Crystal, Symmetry, Method, Remark, Highest optical phonon frequency at Γ [1/cm]
Al5HfN6, C2/m, PET-OMat-S (machine-learned potential), without LO-TO splitting, 734